{"compound": "an O vacancy near the interface of orthorhombic Hf0.5Zr0.5O2(100) on amorphous Al2O3", "system": "0.0 Å into the amorphous Al2O3 from interface 1, total charge 0, reaction: among the atoms of the O vacancy + H2, a step that breaks Al-H and Al-H and forms Zr-H and Hf-H", "method": "r2SCAN+rVV10", "remark": "one path at one site in one model; a more direct path may be much lower; a higher saddle may be missing; more than one step, with one saddle converged; not checked against measurements", "ΔE_TS vs. neutral site + H2(g) [eV]": -0.30}